Simulation summary

Q: What does ωB97M-V//ωB97X-D3(BJ) give for the gas-phase dissociation FeCpMe(CO)2⁻ → FeCpMe(CO)⁻ + CO (remark: not checked against measurements; the double hybrid and the other functionals disagree)?
A: The dissociation energy at 0 K is 0.37 eV.

Task: estimate the ωB97M-V//ωB97X-D3(BJ) result for the gas-phase dissociation MnCp(C2Me2)(CO)⁺ → Mn(C2Me2)(CO) + Cp⁺ (C2Me2: 2-butyne) (remark: not checked against measurements; a ground state's spin is unsure; spin-contaminated).
Answer: dissociation energy at 0 K 5.43 eV

Q: What does ωB97M-V//ωB97X-D3(BJ) give for the gas-phase dissociation Nb(iPr)Cl4⁺ → Nb(iPr)Cl3 + Cl⁺ (remark: not checked against measurements)?
A: The dissociation energy at 0 K is 7.58 eV.

Task: estimate the ωB97M-V//ωB97X-D3(BJ) result for the gas-phase dissociation MoCl(NCMe)2⁺ (rearranged) → Mo(NCMe)2⁺ (rearranged) + Cl (NCMe: acetonitrile) (remark: not checked against measurements).
Answer: dissociation energy at 0 K 3.32 eV

Task: estimate the ωB97M-V//ωB97X-D3(BJ) result for the gas-phase dissociation Co(vtms)(CO)(NO)⁺ (rearranged) → Co(CO)(NO) + SiMe3(vinyl)⁺ (vtms: vinyltrimethylsilane) (remark: not checked against measurements; spin-contaminated).
Answer: dissociation energy at 0 K 3.79 eV

Q: What does ωB97M-V//ωB97X-D3(BJ) give for the gas-phase dissociation GaMe2(iPr-amd)⁺ → GaMe(iPr-amd) + CH3⁺ (iPr-amd: N,N'-diisopropylacetamidinato) (remark: not checked against measurements)?
A: The dissociation energy at 0 K is 5.86 eV.

Task: estimate the ωB97M-V//ωB97X-D3(BJ) result for the gas-phase dissociation V(NMe2)3⁺ → V(NMe2)2 + NMe2⁺ (rearranged) (remark: not checked against measurements).
Answer: dissociation energy at 0 K 2.74 eV